We ran PBEsol on Ta2Si3C4Ge (space group I-4m2) (-1.5% biaxial strain in the (110) plane) and found that its minimum optical phonon frequency ω_min at the Γ point (imaginary modes negative) is 48.49 cm-1.

When wurtzite MgTe (space group No. 186) (+1.5% shear deformation between [11-20] and [0001]) is calculated with HSE06, the calculated smallest direct gap is 3.273 eV. As measured, unstrained MgTe (β, wurtzite, P63mc) has a band gap of 3.49 eV (direct).